Computed values

1. bare (0001) face of ruthenium, reaction Ru(EtCp)(dmpd) → C14H19Ru* + H* (by C-H scission; Ru(EtCp)(dmpd) = (2,4-dimethylpentadienyl)(ethylcyclopentadienyl)ruthenium) at a full inhibitor layer of butanethiol (bound by BuSH → C4H9S* + ½ H2; 5.7 per nm²), less one molecule per cell,, in-plane cell area 1.57 nm²: rev-vdW-DF2//r2SCAN+rVV10 (remark: not checked against measurements) reaction energy (from the separated reactants to the adsorbed products) 1.86 eV